Simulation summary

[PW91] w-BN (P63mc), O substituting for N, 1 in 18 (remark: doubtful: it includes the strain energy of another functional's geometry): substitution energy = 3.08 eV
[PET-OMat-S+D3(BJ) (machine-learned potential)] trigonal HgZnS₂ (No. 156), Ga_Hg (site 3 of 3), sublattice concentration 1/9: substitution energy = -1.38 eV
[PBE] TiNb3Li4 (R-3m), Cu substituting for Li (site 1 of 2), under -1% of biaxial strain in the (111) plane, 1 in 16 (remark: doubtful: it includes the strain energy of another functional's geometry): substitution energy = -0.99 eV
[rVV10] trigonal ScGe₂SbTe₅ (No. 156), In_Ge (site 1 of 2), sublattice concentration 1/8: substitution energy = -0.14 eV
[PBEsol] orthorhombic Ta₂O₅ (No. 65), Mo_Ta, sublattice concentration 1/8: substitution energy = 3.67 eV
[PBE] In2AlGaS6 (R3), Pb substituting for In (site 1 of 2), 1 in 6 (remark: doubtful: it includes the strain energy of another functional's geometry): substitution energy = 1.15 eV
[PBEsol] Cd3Zn2S3Se2 (Cm), Sb substituting for S (next to 1 Cd and 3 Zn), 1 in 9: substitution energy = 2.58 eV
[PBEsol] SrF2 (I4/mmm), La substituting for Sr, under -2.25% of biaxial strain in the (001) plane, 1 in 8: substitution energy = 2.03 eV
[PW91] Si (R-3m), Sb substituting for Si, under -2.4% of biaxial strain in the (111) plane, 1 in 32 (remark: doubtful: it includes the strain energy of another functional's geometry): substitution energy = 1.23 eV
[PBEsol+D3] zinc-blende ZnS (No. 216), Cl_S, sublattice concentration 1/16: substitution energy = 2.08 eV
[SevenNet-0+D3(BJ) (machine-learned potential)] monoclinic La₅YO₉ (No. 8), P_O (site 1 of 9), sublattice concentration 1/18: substitution energy = 5.60 eV
[r²SCAN+D3(BJ)+SOC] monoclinic TiNb₂TaC₄ (No. 10), Sc_Ta, sublattice concentration 1/4 (remark: doubtful: it includes the strain energy of another functional's geometry): substitution energy = -0.50 eV
[SCAN] trigonal Cd₃SSe₂ (No. 164), Al_Cd (next to 6 Se), sublattice concentration 1/12 (remark: doubtful: it includes the strain energy of another functional's geometry): substitution energy = -0.43 eV
[revTPSS] tetragonal GeSi₅N₈ (No. 82), Ce_Si (site 2 of 2), sublattice concentration 1/10 (remark: doubtful: it includes the strain energy of another functional's geometry): substitution energy = 0.59 eV
[PBE] orthorhombic CSi₇ (No. 38), As_C, sublattice concentration 1/4 (remark: doubtful: it includes the strain energy of another functional's geometry): substitution energy = -1.80 eV
[LDA] trigonal Se (P3221), As substituting for Se, 1 in 27 (remark: doubtful: it relaxed to a cell whose proportions differ from the given one's by over 8%): substitution energy = 0.14 eV